bare m-HfO₂(1̄11) surface, Si atom (in SiH3; bonded to 3 H, and to O of the surface) of reacted SiH4 (split into SiH3 (on O) and H (on Hf)), surface coverage 0.76 nm⁻²
functional: r²SCAN ΔSCF on r²SCAN+rVV10 geometries
remark: not checked against measurements; other products may be lower
Si 2p3/2 core-level shift with respect to Si bound to 4 H atoms in gaseous SiH₄: -1.26 eV
Si 2p3/2 XPS shift due to initial-state effects, relative to Si with 4 bonded H neighbors in SiH₄ vapor: 0.21 eV
final-state relaxation contribution to the Si 2p3/2 chemical shift from silicon bonded to 4 hydrogen atoms in the free SiH₄ molecule: -1.47 eV